Calculated properties

r²SCAN molecular dynamics predicts that a lattice Si atom given an initial recoil energy in silica (alpha-quartz phase, 4 bonds to oxygen, simulation cell of 180 atoms at 0 K, initial velocity roughly 3° from [10-10] and 50° from head-on to a bonded neighbour, O atom 4.0 Å forward along that line and 1.0 Å off it) (remark: this method missed its lab check in oxides; may depend on what counts as a vacant site) has an E_d (Frenkel defect, not necessarily of the primary knock-on atom) of 59.0 eV.